First-principles data

## monoclinic HfO2 in P21/c, Be on Hf's site, charge -1, spin 1/2, about C1 symmetry, nucleus: O with 3 Hf at 2.09 to 2.18 Å and 1 O at 2.19 Å, 2.19 Å from the atom with the most spin
HSE06 results
remark: this charge is never the stable one
integrated p spin density inside the atomic PAW sphere: 0.265 electrons

## θ-alumina in No. 12, Mg substituting for Al adjacent to F substituting for O, charge +1, spin 1/2, on the O site with 3 Al at a mean 1.83 Å and the Al site with 6 O at a mean 1.93 Å, about C1 symmetry, nucleus: O with 2 Al at 1.83 to 1.98 Å and 1 Mg at 2.10 Å, with the most spin
HSE06 results
remark: HSE06, which gave the structure, may spread the hole too far
integrated p spin density inside the atomic PAW sphere: 0.644 electrons